Computed values

Task: estimate the PET-MAD-S 1.6 (machine-learned potential) result for Pd3Se in Cmcm, No. 63.
Answer: volume 16.5 Å³/atom

Q: What does HSE give for a neutral Cu interstitial defect (Cu_i) in Rb2As3 in Fmmm, No. 69 (30-atom host supercell, Rb-rich regime) (remark: doubtful: it includes the strain energy of another functional's geometry)?
A: The formation energy is 1.41 eV.

Task: estimate the HSE result for the (001) face of SnMnCs2Te4 in Fddd, No. 70 (film thickness 6.3 Å).
Answer: computed band gap 1.93 eV

Task: estimate the GGA-PBEsol result for the (001) face of gamma-MnO2 in C2/m, No. 12 (film thickness 15.0 Å) (remark: not the ground state).
Answer: largest spin moment on one atom 2.588 μB